Calculated properties

DFT (PBEsol) run on wurtzite polymorph of GaN with P substituting for 2.08 of every 100 anions, Ga48PN47 supercell, zero stress (remark: not checked against measurements) finished: static relative permittivity εr normal to c at constant strain = 10.30, ε∥(0) for E ∥ c at fixed strain = 11.42
DFT-LDA run on Cd-doped wurtzite ZnO with Cd on 8.33% of cation sites, (0001) film, -2% biaxial strain, one Zn44Cd4O48 SQS (remark: not checked against measurements) finished: static relative permittivity εr normal to c at constant strain = 9.71, ε∥(0) for E ∥ c at fixed strain = 10.26
HSE06 hybrid DFT run on wurtzite GaN with Cr on 25% of the cation sites, stress-free, one quasi-random Ga36Cr12N48 cell (remark: not checked against measurements; an electronic state is unsure) finished: static relative permittivity εr normal to c at constant strain = 16.88, ε∥(0) for E ∥ c at fixed strain = 12.13
r2SCAN meta-GGA run on wurtzite ZnO with In on 8.33% of the cation sites and compensating vacancies on 4.17% of the cation sites, stress-free, one quasi-random Zn42In4O48 cell (remark: not checked against measurements) finished: static relative permittivity εr normal to c at constant strain = 8.99, ε∥(0) for E ∥ c at fixed strain = 12.65